Simulation summary

We ran hybrid DFT (HSE06) on an O vacancy with added H near the interface of monoclinic HfO2(001) on amorphous SiO2 (0.5 Å into the monoclinic HfO2 from interface 2) (remark: one site in one model; includes a wider rearrangement of the stack; not checked against measurements) and found that its binding energy (positive if bound) relative to interstitial H 3.2 Å into the amorphous SiO2 (Fermi level at mid-gap of monoclinic HfO2) is -0.05 eV.